When the reaction C2F3O2* + H2O → CF3COOH + OH* at a full inhibitor layer of CF3COOH (bound by CF3COOH + OH* → C2O2F3* + H2O; 4.2 per nm²) on a-HfO2 (6.7 OH/nm²) (simulation cell cross-section 1.19 nm²) is calculated with rev-vdW-DF2//r²SCAN+rVV10 (remark: r2SCAN+rVV10 missed its lab check on layers' densities and losses; a higher saddle may lie on the way; one patch of a glass that a learned potential made), the E_a from the adsorbed state is 1.55 eV and the apparent barrier (transition state vs. separated reactants) is 0.46 eV.
When the reaction Si-H* + MoF6 → Si-MoF5* + HF on hydrogen-passivated Si0.5Ge0.5(100)-(2×1) surface with a single H on every dimer atom (simulation cell cross-section 1.22 nm²) is calculated with r²SCAN+rVV10 (remark: this method missed its lab check on barriers; a higher saddle may lie on the way; a structure isn't fully relaxed; an electron probably moves on adsorption; one random arrangement of the alloy), the E_a from the adsorbed state is 1.11 eV.
When the reaction N-H* + Hf(MeCp)2Me(OMe) → N-Hf(MeCp)2Me* + MeOH (Hf(MeCp)2Me(OMe) = methoxo(methyl)bis(methylcyclopentadienyl)hafnium) on NH2/H-terminated Si(100)-(2×1) (one of each per dimer, all NH2 on the same side of the dimer row) (simulation cell cross-section 1.18 nm²) is calculated with rev-vdW-DF2//r²SCAN+rVV10 (remark: r2SCAN+rVV10 missed its lab check on barriers; a lower path may exist; crowded by its periodic images), the E_a from the adsorbed state is 1.13 eV.
When the reaction MoOF3* + H2 → MoHF3(OH)* on hydroxylated monoclinic ZrO2(-111), with 4.5 bridging OH per nm², carrying the product of O-H* + MoOF4 → O-MoOF3* + HF (1.33 nm² cell) is calculated with r²SCAN+rVV10 (remark: not checked against measurements; includes a rearrangement of the surface), the E_a from the adsorbed state is 1.40 eV.